Calculated properties

PET-OMAD-S+D3(BJ) (machine-learned potential) run on YNbO4 (space group I41/amd), +1.5% shear strain between [100] and [001] finished: energy difference ΔE with respect to the unstrained lattice = 0.319 meV/atom, tangential stress = 0.470 GPa
vdW-DF2 run on NiSrF6 (space group #166) finished: E_f = -2.7 eV per atom
HSEsol run on PdHf2Si2 (space group #71), at 3 GPa finished: density of electronic states g(E) within roughly 0.2 eV on either side of the Fermi level = 0.389 states/eV per atom
LDA run on ZnHgMg2TeSe3 (space group #25) finished: E_f = -0.7 eV per atom
rVV10 run on AgAuS2 (space group C2/m), +1% uniaxial strain along [100] finished: atomic volume = 21 A^3/atom
r²SCAN run on In4As2NP (space group #8) finished: frequency of the lowest Γ-point optical mode (negative values denote imaginary frequencies) = 37.06 cm⁻¹
PET-OMAD-S (machine-learned potential) run on GeSi7 (space group Amm2) finished: atomic volume = 20 A^3/atom
G0W0+BSE run on CaWO4 (calcium tungstate) (space group #13) finished: binding energy of the lowest zero-momentum exciton = 1.594 eV, lowest dipole-allowed exciton energy = 4.940 eV, BSE refractive index at 589 nm = 1.996; vs measured: CaWO4 (I41/a): refractive index = 1.94 (at 420 nm)
r²SCAN run on PtZrSi2 (space group #166) (remark: without LO-TO splitting) finished: highest optical phonon frequency at Γ = 342 cm⁻¹
PBEsol run on RbB3S5 (space group P1) finished: Hill-averaged shear modulus GH = 10.76 GPa, Hill-averaged Young's modulus = 27.82 GPa, VRH Poisson's ratio = 0.293, vL (polycrystal) = 3.928 km s⁻¹, isotropic aggregate VS = 2.126 km s⁻¹
PBEsol+SOC run on ZnAuTi (space group #99) finished: magnetization M = 0.1 μB/atom
PBEsol run on AlGa4InSb6 (space group #156), -4.5% uniaxial strain along [11-20] finished: frequency of the lowest Γ-point optical mode (negative values denote imaginary frequencies) = 24.90 cm⁻¹